DFT results

Compound & Symmetry & Functional & Remark & Bulk-to-shear modulus ratio & P-wave velocity V$_{P}$ [km/s] & S-wave velocity V$_{S}$ [km/s] & Mean acoustic wave velocity [km/s] & Debye temperature θ$_{D}$ [K] & Minimal lattice thermal conductivity (k$_{min}$) [W m⁻¹ K⁻¹] \\
\hline
tetragonal MnRh$_{4}$CuAl$_{2}$ & P4/mmm, no. 123 & r2SCAN meta-GGA & metallic, and in good metals electrons carry most of the heat & 2.15 & 6.02 & 3.22 & 3.60 & 453 & 1.2 \\
tetragonal TaRhPtCu & I-4m2, no. 119 & r2SCAN meta-GGA & metallic, and in good metals electrons carry most of the heat & 2.53 & 5.00 & 2.54 & 2.85 & 349 & 0.95 \\
tetragonal Sc$_{4}$SiTe$_{3}$ & I4/mmm, no. 139 & r2SCAN meta-GGA & metallic, and in good metals electrons carry most of the heat & 1.64 & 4.94 & 2.87 & 3.18 & 326 & 0.71 \\
tetragonal V$_{4}$WRu$_{5}$ & P4/mmm, no. 123 & r2SCAN meta-GGA & metallic, and in good metals electrons carry most of the heat & 2.96 & 6.03 & 2.91 & 3.27 & 407 & 1.2 \\